Within r2SCAN+rVV10, AgCl2Li (space group R-3m) is found to have a G of 13 GPa and an elastic modulus of 36 GPa.
CSY2 (space group R-3m) was studied in DFT (r2SCAN), where its G equals 80 GPa and its elastic modulus equals 194 GPa.
Within DFT (r2SCAN), AgCoNiO4 (space group P2/m) is found to have a G of 37 GPa and an elastic modulus of 98 GPa.
C4ScTaTiW (space group R3m) was studied in DFT (PBEsol), where its G equals 208 GPa and its elastic modulus equals 502 GPa.
Ag3Mn (space group Imma) was studied in DFT (r2SCAN), where its G equals 37 GPa and its elastic modulus equals 98 GPa.
Cs3CuSeSiTe3 (space group Cm) was studied in DFT (r2SCAN), where its G equals 7 GPa and its elastic modulus equals 18 GPa.
AlNiO2 (space group P21/m) was studied in r2SCAN+U, where its G equals 90 GPa and its elastic modulus equals 232 GPa.
Within r2SCAN+U, Ni5O8 (space group C2/m) is found to have a G of 78 GPa and an elastic modulus of 203 GPa.
Within r2SCAN+rVV10, In4Se10TiZr (space group P1) is found to have a G of 19 GPa and an elastic modulus of 51 GPa.
Within r2SCAN+rVV10, CdCs2GeSe4 (space group C2/c) is found to have a G of 9 GPa and an elastic modulus of 23 GPa.
Ag3Ge4P6Sn (space group I-42m) was studied in DFT (r2SCAN), where its G equals 36 GPa and its elastic modulus equals 93 GPa.
RhSnSbO6 (space group Cmmm) was studied in DFT (r2SCAN), where its G equals 98 GPa and its elastic modulus equals 256 GPa.